GeSi<sub>11</sub> (space group Cm), neutral vacancy on the Si sublattice (VSi) (site 1 of 11), supercell size: 36 atoms, chemical potential limit: Ge-rich by PET-OMat-S (machine-learned potential) -> formation enthalpy 3.66 eV
(11-20)-oriented HgZnSeTe surface (space group P3m1), t<sub>film</sub> = 8.6 Å by PBE+D3 (remark: doubtful: it includes the strain energy of another functional's geometry) -> γ<sub>surf</sub> 0.35 J/m²
(100)-oriented Be<sub>3</sub>Ni surface (space group I4/mmm), t<sub>film</sub> = 7.8 Å by PBEsol -> E<sub>vac</sub> − E<sub>F</sub> 4.66 eV
FeMoSi<sub>2</sub> (space group P2<sub>1</sub>) by r2SCAN -> magnetization M 0.45 μB/atom